Calculated properties

* monoclinic Ga2O3, Ga vacancy (VGa), 4i Wyckoff site with reduced coordinates (0.09, 0, 0.29): r2SCAN with HSE06 band edges (remark: further charges may be stable) no. of unpaired e⁻ (charge +3) 0.00, no. of unpaired e⁻ (charge +2) 1, no. of unpaired e⁻ (charge +1) 2, no. of unpaired e⁻ (charge -2) 1, no. of unpaired e⁻ (charge -3) 0.00
* Sr3SiO5 (space group I4/mcm, no. 140), (1 0 0)-oriented surface, Sr-terminated, with 2 O beneath: r2SCAN meta-GGA (remark: The ionisation energy lies outside the usual range, so it may be wrong) Δz of surface Sr (positive away from the slab center) -0.34 angstrom
* Sr3Al2Si2 (space group Immm, no. 71), (0 0 1)-oriented surface, Sr-terminated, with Si beneath: r2SCAN meta-GGA workfunction 1.79 eV
* double perovskite Ba2CoWO6, (1 1 1)-oriented surface, terminated by a half layer of Co, with BaO3 beneath: r2SCAN+U energy of filled surface states above the top of the valence band 0.13 eV, unoccupied surface-state depth (Ec − Ess) 0.25 eV, mean tensile surface stress (τ11 + τ22)/2 -0.7 N/m
* Y5Ru2O12 (space group C2/m, no. 12), neutral O vacancy (VO), 4i site at (-0.0, 0, 0.31), O-rich conditions: r2SCAN meta-GGA formation energy before relaxation 4.06 eV, variation of the total magnetic moment 0.0 μ_B
* baddeleyite (ZrO2), Si atom occupying a Zr lattice site adjacent to a Mg atom occupying a Zr lattice site (SiZr–MgZr): r2SCAN meta-GGA (remark: the host may rearrange around Mg_Zr–Si_Zr(0)) association energy (positive if bound) for Mg_Zr× + Si_Zr× ⇌ (Mg_Zr–Si_Zr)× 1.12 eV
* SrSb2F12 (space group P-1), interstitial H: DD-RSH-CAM (remark: further charges may be stable) ε(+/-) − Ev 8.36 eV, Ec − ε(+/-) 3.19 eV
* RuAsSe (space group P21, no. 4), self-trapped hole (STH): r2SCAN meta-GGA (remark: no self-trapped carrier was found) energy gain upon self-trapping 0.00 eV
* Sc3Ni2Zn3 (space group P-62m, no. 189), (11-21)-oriented surface, Sc-terminated, with 2 Zn beneath: r2SCAN meta-GGA workfunction 3.36 eV
* La5Ni6In11 (space group Cmmm, no. 65), (1 1 0)-oriented surface, La-terminated, with Ni beneath: r2SCAN meta-GGA workfunction 3.15 eV
* Ni20Ga3B6 (space group Fm-3m), dilute Te solute: r2SCAN meta-GGA (remark: it replaces Ga; with a chemical potential of -1.01 eV for the replaced atom) ΔH_sol (elemental solute reference) 0.54 eV
* K2LiAlP2 (space group Ibam), Co on Li's site: r2SCAN with HSE06 band edges (remark: further charges may be stable) ZPL energy for electron capture by the +1 charge state 1.73 eV, Franck-Condon shift dFC for capture of an electron by a center of charge +1 0.47 eV, ⟨ħω⟩ (e⁻ capture, initial q = +1) 20 meV, HR factor S, lower limit (e⁻ capture, charge state +1) 24.0, classical ΔEb for nonradiative electron capture at charge +1 0.84 eV, emission peak energy for radiative electron capture in charge state +1 1.26 eV
* Zn5Te4S (space group Imm2, no. 44), Te vacancy (VTe), crystallographic site 4d, (x, y, z) = (0, 0.3, 0.29): r2SCAN+rVV10 with HSE06 band edges ε(2+/0) − Ev 0.52 eV, Ec − ε(2+/0) 1.45 eV, ε(0/2-) − Ev 1.45 eV, Ec − ε(0/2-) 0.52 eV
* MgBeSi2P4 (space group I-4, no. 82), (1 0 0)-oriented surface, terminated by 2 P, with MgBeSi2 beneath: r2SCAN meta-GGA Δz of surface P (positive away from the slab center) -0.15 angstrom
* Cu2AlBS4 (space group I-4, no. 82), Si atom occupying a B lattice site (SiB): r2SCAN with HSE06 band edges zero-phonon transition energy for hole capture by the q = -1 defect 2.13 eV, lattice reorganization energy λ (h⁺ capture, initial q = -1) 0.72 eV, average phonon energy ⟨ħω⟩ for hole trapping at a defect of charge -1 23 meV, lower bound to the Huang-Rhys S factor for hole capture at a centre in charge state -1 31.3, classical activation energy for non-radiative capture of a hole by the defect with charge -1 0.69 eV, photoluminescence peak energy for radiative recombination of a valence-band hole with the defect in charge state -1 1.41 eV
* Ba3AlAs3 (space group Cmce, no. 64), (2 0 1)-oriented surface, Ba-terminated, with As, Ba, As, Al, Ba, As and Ba beneath, from the bulk band edges: r2SCAN+rVV10 electron affinity χ 2.07 eV
* BaAgSeF (space group P4/nmm, no. 129), (1 0 0)-oriented surface, BaAgSeF-terminated, with BaAgSeF beneath: r2SCAN meta-GGA calculated surface bandgap Eg 1.44 eV
* FeRh2Se4 (space group C2/m), (100) surface, ending in half a plane of Fe over 2 Se: r2SCAN meta-GGA mean tensile surface stress (τ11 + τ22)/2 0.3 N/m
* LiPrO2 (space group P21/c), Pr vacancy, in the growth that favours it most: r2SCAN with HSE06 band edges (remark: further charges may be stable) formation energy at the VBM for charge state +1 4.02 eV, formation energy at the VBM for charge state 0 5.06 eV, formation energy at the VBM for charge state -1 5.76 eV, formation energy at the VBM for charge state -2 6.50 eV, formation energy at the VBM for charge state -3 8.00 eV
* HfNi2Si2 (space group I4/mmm), (101) surface, ending in Hf over Ni: r2SCAN meta-GGA workfunction 3.45 eV
* Zn2TeSe (space group P-4m2, no. 115), Zn vacancy (VZn): r2SCAN+rVV10 with HSE06 band edges no. of unpaired e⁻ (charge 0) 0.00, no. of unpaired e⁻ (charge -1) 1, no. of unpaired e⁻ (charge -2) 0.00
* ScHfCoIr (space group F-43m, no. 216), (1 1 0)-oriented surface, ScHfCoIr-terminated, with ScHfCoIr beneath: r2SCAN meta-GGA mean tensile surface stress (τ11 + τ22)/2 2.6 N/m
* LaLuO3 (space group Pnma), interstitial Lu: r2SCAN with HSE06 band edges zero-phonon transition energy for hole capture by the q = +2 defect 4.48 eV, lattice reorganization energy λ (h⁺ capture, initial q = +2) 0.99 eV, average phonon energy ⟨ħω⟩ for hole trapping at a defect of charge +2 47 meV, classical activation energy for non-radiative capture of a hole by the defect with charge +2 3.09 eV, photoluminescence peak energy for radiative recombination of a valence-band hole with the defect in charge state +2 3.49 eV, emission FWHM at 300 K for hole capture in charge state +2 0.60 eV
* MgO (space group Fm-3m, no. 225), O vacancy adjacent to a N atom occupying an O lattice site (VO–NO): r2SCAN meta-GGA ε(2+/+) − Ev 0.81 eV, ε(+/0) − Ev 2.37 eV, ε(0/-) − Ev 3.66 eV